[DFT (PBEsol)] monoclinic silver antimony sulfide (space group C2/c, no. 15), biaxial ε∥ = +2.4%, (100) plane: E_strained − E_unstrained = 3.183 meV atom⁻¹, mean biaxial stress (tension positive) = 0.962 GPa
[PET-OMAD-S (machine-learned potential)] spinel MgTi2O4, uniaxial strain ∥ [111]: +2.4%, transverse dimensions constant: E_strained − E_unstrained = 4.094 meV atom⁻¹, uniaxial stress σ (positive in tension) = 5.422 GPa
[PET-MAD-S 1.6 (machine-learned potential)] bcc chromium, biaxial ε∥ = -1%, (001) plane: E_strained − E_unstrained = 3.034 meV atom⁻¹, mean biaxial stress (tension positive) = -4.394 GPa
[SevenNet-0 (machine-learned potential)] LaSn (space group Cmcm, no. 63), [100]–[010] shear strain: +4.5%: E_strained − E_unstrained = 1.934 meV atom⁻¹, shear stress σs = 0.429 GPa
[PET-MAD-S 1.6+D3(BJ) (machine-learned potential)] rock-salt potassium bromide, uniaxially strained by +1.5% along [111]: E_strained − E_unstrained = 0.410 meV atom⁻¹, uniaxial stress σ (positive in tension) = 0.246 GPa
[r2SCAN+D4] carbon dioxide phase III, biaxial ε∥ = +1.5%, (010) plane: E_strained − E_unstrained = 0.336 meV atom⁻¹, mean biaxial stress (tension positive) = 0.253 GPa
[PET-OMat-S (machine-learned potential)] inverse Heusler Fe2CoSi, +3% equibiaxial strain in (001), other strain components zero: E_strained − E_unstrained = 28.11 meV atom⁻¹, mean biaxial stress (tension positive) = 12.56 GPa
[r2SCAN meta-GGA] Au (gold), uniaxial strain ∥ [110]: +2.4%, transverse dimensions constant (remark: doubtful: the k-mesh, or the interpolation on it, may be too coarse): E_strained − E_unstrained = 3.622 meV atom⁻¹, uniaxial stress σ (positive in tension) = 2.980 GPa
[MACE-MPA-0 (machine-learned potential)] Ti2HfVN4 (space group R3m, no. 160), biaxial ε∥ = +1.5%, (0001) plane: E_strained − E_unstrained = 5.573 meV atom⁻¹, mean biaxial stress (tension positive) = 5.999 GPa
[SevenNet-0 (machine-learned potential)] CdMnTe2 (space group Cm, no. 8), biaxial ε∥ = -1%, (001) plane: E_strained − E_unstrained = 1.006 meV atom⁻¹, mean biaxial stress (tension positive) = -0.461 GPa
[r2SCAN meta-GGA] Rh2CoPtAl4 (space group R-3m, no. 166), biaxial ε∥ = -2%, (0001) plane (remark: doubtful): E_strained − E_unstrained = 13.85 meV atom⁻¹, mean biaxial stress (tension positive) = -8.558 GPa
[CHGNet 0.3.0 (machine-learned potential)] Bi2SbS2 (space group C2/m), +4.5% biaxial strain in the (001) plane (remark: doubtful: it relaxed to a cell whose proportions differ from the given one's by over 8%): E_strained − E_unstrained = 1.528 meV atom⁻¹, mean biaxial stress (tension positive) = 0.168 GPa
[DFT-LDA] TiCo5 (space group F-43m, no. 216), biaxial ε∥ = +1.5%, (001) plane: E_strained − E_unstrained = 5.378 meV atom⁻¹, mean biaxial stress (tension positive) = 5.073 GPa
[rigid-ion Morse (force field)] MgMnO2 (space group P21/m, no. 11), [100]–[010] shear strain: +0.75%: E_strained − E_unstrained = 0.153 meV atom⁻¹, shear stress σs = 0.639 GPa
[PET-OMAD-S (machine-learned potential)] Ta2Co (space group I4/mcm), +0.8% uniaxial strain along [001]: E_strained − E_unstrained = 0.642 meV atom⁻¹, uniaxial stress σ (positive in tension) = 1.692 GPa
[DFT (PBEsol)] AgInTeS (space group I212121), -1% uniaxial strain along [100]: E_strained − E_unstrained = 0.201 meV atom⁻¹, uniaxial stress σ (positive in tension) = -0.220 GPa